DFT results

DFT (r2SCAN) run on LuFe2Si2 (I4/mmm) finished: product of resistivity and electron mean free path along the least favourable axis = 22.3 ×10⁻¹⁶ Ω m², current spin polarisation P = 78 %
DFT (r2SCAN) run on Mg-Ir-Pt compound Mg₆IrPt₅ (P2/m, monoclinic) finished: product of resistivity and electron mean free path along the least favourable axis = 17.5 ×10⁻¹⁶ Ω m²
DFT (r2SCAN) run on Mg-Mn-Au compound Mg₂MnAu₈ (C2/m, monoclinic) finished: product of resistivity and electron mean free path along the least favourable axis = 15.6 ×10⁻¹⁶ Ω m², current spin polarisation P = 26 %
DFT (r2SCAN) run on Co₂La₂P₂N (C2/m, monoclinic) finished: product of resistivity and electron mean free path along the least favourable axis = 29.0 ×10⁻¹⁶ Ω m², current spin polarisation P = 32 %